Computed values

Ga4AsPSb2 (P-4m2, #115) (superlattice period 2 + 2) was studied in PBE, where its crystal density equals 5.016 g/cm^3, its average distance from each atom to its closest neighbor equals 2.531 Å, its unit-cell edge length a equals 4.189 Å, its c equals 23.70 Å, its P–neighbour distance averaged over the 4 closest atoms equals 2.465 Å and its As–neighbour distance averaged over the 4 closest atoms equals 2.523 Å.
Within r2SCAN, CeYCu4Si2Ge2 (P4mm, #99) (superlattice period 1 + 1) is found to have an electronic density of states near the Fermi level (within about 0.4 eV) of 0.662 states/eV per atom, a spin polarization near the Fermi level of 50.63 % and a largest on-site spin moment of 0.501 μB.
anti-Ruddlesden–Popper Ca4As2O (I4/mmm, #139) was studied in r2SCAN, where its hole conductivity effective mass (directional harmonic mean) equals 0.503 m_e.
Co2NiPtSi4 (Pmm2, #25) (superlattice period 1 + 1) was studied in PBEsol, where its average volume per atom equals 11.9 A^3/atom.
Within PBEsol+D3(BJ), Al3Ga3P4As2 (Cm, #8) (superlattice period 1 + 1) (remark: doubtful) is found to have an electron band mass of 0.28 m_e.
An atomically thin sheet of WSeTe (two monolayers in the same orientation, tellurium above selenium) was studied in PW91 (remark: doubtful), where its ionization potential equals 5.24 eV.
MgGeAsP (I212121) (1 + 1 superlattice) was studied in PBEsol, where its average volume per atom equals 23.3 A^3/atom.
Mn2Fe2Pt2CoNi (Pc) (2 + 2 superlattice) was studied in PBEsol, where its Ni–neighbour distance averaged over the 12 closest atoms equals 2.600 Å and its Co–neighbour distance averaged over the 12 closest atoms equals 2.600 Å.